Calculated properties

- (101) surface of α-cristobalite SiO$_2$ with 4.9 Q³ silanols/nm², gain peak (mostly the symmetric C-H stretch of CH2 bonded to C and N) in the infrared difference spectrum (after less before, reacting groups only, field normal to the surface, 20 cm-1 line width) of the step O-SiMe3* + SiH2(NEt2)2 → O-SiH2(NEt2)* + SiMe3(NEt2) (earlier: SiMe3(NMe2) binds at O-H and loses NMe2 as HNMe2), cell area 1.6 nm²: r2SCAN+rVV10 (remark: such values missed their lab check in r2SCAN+rVV10; the product may have lower forms) harmonic wavenumber 3024 cm-1